Computed values

Measurements on FePd3 (Cu3Au type, Pm-3m) find a saturation moment per atom of 1.1 μB (atomically ordered, low temperature). When FePd3 in R-3m is calculated with rSCAN, the net spin moment is 1.1 μB/atom.
When ZrFe5O3 in P31m (on the lattice of ZrTi5O3) is calculated with DFT-PBEsol, the net spin moment is 1.6 μB/atom.